Simulation summary

crystal & space group & system & theory & cleaving energy [J/m^2] \\
\hline
SnSSe & P3m1 & ultrathin sheet, thickness of 2 layers & DFT-LDA & 0.19 \\